## HfZrO4 (hafnium zirconate) (Pc, monoclinic), Al-Ga pair (Al_Zr–Ga_Hf), polar orthorhombic phase, Hf and Zr in alternate (001) planes, charge -1, spin 1/2, about C1 symmetry, nucleus: Hf with 7 O at 2.02 to 2.27 Å, 3.23 Å from the atom with the most spin
DFT-HSE06 results
remark: this charge is never the stable one; the isotropic part lacks core polarization
Hf-177 isotropic HFCC: -1.74 MHz
dipolar ¹⁷⁷Hf hyperfine coupling constant T (A∥ = a_iso + 2T): -0.04 MHz

## hafnon (hafnium(IV) silicate), N-N pair (N_O–N_O), charge -1, spin 1/2, about C1 symmetry, nucleus: Hf with 7 O at 2.10 to 2.34 Å and 1 N at 2.19 Å, 4.74 Å from the atom with the most spin
PBEsol on HSE06 geometries results
remark: this charge is never the stable one; the isotropic part lacks core polarization
Hf-177 isotropic HFCC: 18.7 MHz
dipolar ¹⁷⁷Hf hyperfine coupling constant T (A∥ = a_iso + 2T): 2.56 MHz

## polar orthorhombic hafnium(IV) oxide (Pca21, orthorhombic), F-Ti pair (F_O–Ti_Hf), charge -1, spin 1, on the O site with 3 Hf at a mean 2.10 Å, about C1 symmetry, nucleus: Hf with 7 O at 2.06 to 2.29 Å, 3.48 Å from the atom with the most spin
PBEsol on HSE06 geometries results
remark: hardly checked against measurements for such a metal; the electron may be partly the host's own; the isotropic part lacks core polarization
Hf-177 isotropic HFCC: 2.90 MHz
dipolar ¹⁷⁷Hf hyperfine coupling constant T (A∥ = a_iso + 2T): 0.14 MHz

## alpha-quartz silicon(IV) oxide, Hf-Cu pair (Hf_Si–Cu_i), charge +2, spin 1/2, about C1 symmetry, nucleus: Hf with 4 O at 1.88 to 2.02 Å, part of the defect, 2.97 Å from the atom with the most spin
PBEsol on HSE06 geometries results
remark: hardly checked against measurements for such a metal; the isotropic part lacks core polarization
Hf-177 isotropic HFCC: -8.43 MHz
dipolar ¹⁷⁷Hf hyperfine coupling constant T (A∥ = a_iso + 2T): 0.69 MHz